DFT results

| Formula | Space group | Method | Remark | Result |
|---|---|---|---|---|
| Ba3BiN | P63/mmc, #194 | r²SCAN+rVV10 | - | density 6.30 g/cm³; energy above competing phases -160 meV/atom; cohesive energy 3.89 eV/atom |
| Sn9P8S | I4/mmm, #139 | DFT (PBEsol) | - | formation energy -0.1 eV per atom |
| TiGeO4 | Cmmm, #65 | r2SCAN meta-GGA | - | density 5.17 g/cm³; energy above competing phases 15 meV/atom; cohesive energy 5.88 eV/atom |
| RbSc5Te8 | C2/m, #12 | HSE06 hybrid DFT | - | calculated least direct gap 1.17 eV; calculated band gap with spin-orbit coupling 0.71 eV |
| barium metavanadate | C2/m, #12 | HSE06 hybrid DFT | - | calculated band gap 4.0 eV |
| LiAl7Si2N10 | P21, #4 | r²SCAN, averaged at 300 K | - | mean hole mass 12.91 mₑ |
| KAlTiO4 | I-4, #82 | r2SCAN meta-GGA | - | density 2.44 g/cm³; energy above competing phases 25 meV/atom; cohesive energy 5.97 eV/atom |
| Nd3AgSiSe7 | P63 | HSE06 hybrid DFT | 4f levels left out | calculated least direct gap 2.38 eV |
| YSeS | P21/c, #14 | r²SCAN+rVV10 | - | ratio of the second-greatest to the greatest of the three principal plasma energies 0.73 |
| PTeI | P3m1, #156 | HSE06 hybrid DFT | - | calculated least direct gap 1.25 eV |
| ScInS2 | R-3m, #166 | optB86b-vdW | - | volume 22 Å³ per atom |
| ZrCu4In | F-43m, #216 | PBEsol with the coupling to phonons | - | Sommerfeld coefficient γ 11.07 mJ/(mol K²) |